Simulation summary

Formula; Space group; System; Functional; Remark; E_form [eV]
monoclinic Sn₂Ge₁₁Si₃; Pm; neutral silicon vacancy defect (VSi) (next to 1 Ge, 1 Si and 2 Sn), 32-atom simulation cell, with respect to the elemental phases; HSE06; doubtful: it includes the strain energy of another functional's geometry; 2.15
tetragonal Ca₄Ag₃Bi₈; P-4m2; neutral bismuth vacancy defect (VBi) (site 2 of 4), 30-atom simulation cell, with respect to the elemental phases; BEEF-vdW; doubtful: it includes the strain energy of another functional's geometry; 0.13
rhombohedral Sn₃Ge₇Si₆; R3m; neutral germanium self-interstitial (Geᵢ), 48-atom simulation cell, with respect to the elemental phases; r2SCAN+rVV10+SOC; doubtful: it includes the strain energy of another functional's geometry; 3.04
monoclinic Sn₄GeTe₅; C2/m; neutral lithium in an interstitial position (Liᵢ), 30-atom simulation cell, with respect to the elemental phases; MACE-MPA-0 (machine-learned potential); -; -0.68
Mg14NiSn; Amm2; neutral Mg vacancy (site 4 of 7), 32-atom cell, from the pure elements; SCAN+rVV10; doubtful: it includes the strain energy of another functional's geometry; 0.85
Pt4GaSn; P4/mmm; neutral Pt-on-Ga antisite, 24-atom cell, from the pure elements; PBEsol; -; 2.94
trigonal LaIrCoO₆; P312; neutral iridium self-interstitial (Irᵢ), 27-atom simulation cell, with respect to the elemental phases; PBEsol; -; 1.08
cubic MgNbRuAl; F-43m; neutral antisite magnesium on the ruthenium sublattice (MgRu), 32-atom simulation cell, with respect to the elemental phases; r2SCAN; -; 4.66
trigonal Hf₂ZrTiS₈; P3m1; neutral sulfur vacancy defect (VS) (site 5 of 8), 36-atom simulation cell, with respect to the elemental phases; r2SCAN+D3(BJ)-ATM; -; 4.43
hexagonal BaCo₂Ga₉; P6/mmm; neutral xenon in an interstitial position (Xeᵢ), 24-atom simulation cell, with respect to the elemental phases; PBEsol; -; 7.63
TaNbC; P3m1; neutral Ta-on-Nb antisite, 27-atom cell, from the pure elements; optPBE-vdW; doubtful: it includes the strain energy of another functional's geometry; -0.13
rhombohedral Y₈SiSe₃S₄; R-3m; neutral yttrium self-interstitial (Yᵢ), 32-atom simulation cell, with respect to the elemental phases; r2SCAN; -; 5.82
orthorhombic Ba₂Pd₄ZnIn₃; C222; neutral barium vacancy defect (VBa), 30-atom simulation cell, with respect to the elemental phases; BEEF-vdW; doubtful: it includes the strain energy of another functional's geometry; 2.29
Hg7Se3Te4; Cm; neutral Se vacancy (site 1 of 3), 42-atom cell, from the pure elements; r2SCAN; -; 1.27
tetragonal Mg₂LaSi₂; I4/mmm; neutral magnesium vacancy defect (VMg), 25-atom simulation cell, with respect to the elemental phases; LDA; doubtful: it includes the strain energy of another functional's geometry; 1.66
AuCoF₆; -; neutral fluorine vacancy defect (VF) (site 2 of 3) in a sheet, 32-atom simulation cell, with respect to the elemental phases; r2SCAN+rVV10; doubtful: it includes the strain energy of another functional's geometry; 2.32